First-principles data

crystal & space group & system & functional & remark & result & experiment \\
\hline
RhBO$_3$(10-14) slab & R-3c, no. 167 & slab: large & the study of adsorption in HSE06+D4 (starting from r2SCAN's structures) & - & HSE06-D4 adsorption energy of NH$_3$ -2.48 eV & - \\
Zr$_2$TlC MAX phase & - & - & r²SCAN & - & net magnetic moment μ 0.00 Bohr magnetons per atom & - \\
MgAlSbTe & Pmn2$_1$, no. 31 & - & r2SCAN+rVV10 & - & rigidity modulus 20 GPa; Young's modulus of elasticity 53 GPa & - \\
Ba$_2$PI & R-3m, no. 166 & - & HSE06 & - & calculated E$_g$^dir 2.01 eV; calculated band gap with SOC 1.97 eV; density 4.41 g/cm³; formation energy with respect to competing phases -88 meV per atom & density 4.48 g/cm³ (anti-α-NaFeO2 type) \\
La$_2$Bi$_3$Ga$_3$O$_{12}$ & P6$_3$, no. 173 & - & HSE06 & - & calculated E$_{gap}$ 4.41 eV & - \\
CuIn$_{15}$Te$_8$S$_{16}$ & Cm, no. 8 & - & HSEsol & - & average volume per atom 31.0 Å3/atom & - \\
Ag$_3$VTe$_4$ & P-43m, no. 215 & - & r²SCAN & - & average volume per atom 32.9 Å3/atom & - \\
MgSc8SiS10 & P-1 & - & r²SCAN & - & formation enthalpy -2.01 eV/atom & - \\
Sc$_4$WRu$_5$(211) slab & P4/m, no. 83 & - & r²SCAN & - & electron work function 4.13 eV & - \\
NiRhIr2Pt2 & P2/m & - & LDA & - & density 19.16 g/cm³; formation energy with respect to competing phases 45 meV per atom; D(E$_F$) 1.35 per eV per atom & - \\
Mo$_9$O$_{23}$F$_8$ & Cm, no. 8 & - & r2SCAN+U+rVV10 & - & net magnetic moment μ 0.00 Bohr magnetons per atom & - \\
Li$_2$ZnSiSe$_4$ & Pmn2$_1$, no. 31 & - & r2SCAN+rVV10 & - & density 3.94 g/cm³; formation energy with respect to competing phases 11 meV per atom; cohesive energy (E$_{coh}$) 3.53 eV/atom & - \\
Ta$_{35}$WN$_{18}$ & P1, no. 1 & - & r²SCAN & - & formation enthalpy -0.99 eV/atom & - \\
MgTiN$_2$ & Pnma, no. 62 & neutral missing nitrogen atom & r²SCAN & - & net moment change per monovacancy (ΔM$_{vac}$) 0.00 μB & - \\
RbCdF3 & I4/mcm & - & r²SCAN & - & formation enthalpy -2.72 eV/atom & - \\
LiBC & P4/mbm, no. 127 & - & r²SCAN & - & density 1.84 g/cm³; formation energy with respect to competing phases 347 meV per atom; cohesive energy (E$_{coh}$) 5.23 eV/atom; D(E$_F$) 0.09 per eV per atom & - \\
Nb2Al2C & P63/mmc & - & r²SCAN & - & calculated E$_{gap}$ 0.00 eV & - \\
Ba$_2$Sr$_2$O(O$_2$)$_3$(001) slab & Pmma, no. 51 & - & r2SCAN+rVV10 & - & IE (semilocal DFT) 3.46 eV; χ (semilocal DFT) 0.17 eV & - \\
SrBi7V8O32 & P1 & no spin & r²SCAN & - & calculated E$_{gap}$ 0.71 eV & - \\
K16CoMo7O32 & Pm & - & r2SCAN+U & - & average volume per atom 18.0 Å3/atom & - \\
KIn3C2 & Immm & - & r²SCAN & - & density 4.81 g/cm³; formation energy with respect to competing phases 40 meV per atom; cohesive energy (E$_{coh}$) 4.02 eV/atom; D(E$_F$) 0.26 per eV per atom & - \\
IrGe$_2$(102) slab & P2/m, no. 10 & - & r²SCAN & - & electron work function 4.57 eV & - \\
Li$_8$Cd$_4$InSn$_2$SbTe$_{16}$ & Pm, no. 6 & silver interstitial & r2SCAN+rVV10 & with one Li atom pushed out of its site, may include the filling of a band & single-atom silver binding energy in the host 0.02 eV & - \\
LiBaCuSiTe$_4$ & I-4, no. 82 & - & HSE06 & - & average volume per atom 31.0 Å3/atom & - \\